Calculated properties

Q: What does RPBE give for S adatom on a bare Rh(111) slab (surface concentration 1.01E14 cm-2)?
A: The shortest bond length between an S atom of the adsorbate and an Rh atom of the surface is 2.26 angstrom.